Computed values

Within DFT (PBEsol), AgAl$_{2}$CuSe$_{8}$Zn$_{4}$ (Cm, monoclinic) is found to have a ΔH$_{mix}$ relative to AgZn$_{2}$AlSe$_{4}$ (Pm) and CuZn$_{2}$AlSe$_{4}$ (Pm) of 2.724 meV atom⁻¹.